According to rev-vdW-DF2, CoPAs2Cl2 (C2) has an average layer spacing d_avg of 6.193 Å.

At the DFT (LDA) level, a neutral Te vacancy in WSeTe (P-6m2) (24-atom cell, from the pure elements) (remark: doubtful: it includes the strain energy of another functional's geometry) shows a defect formation energy of 2.60 eV.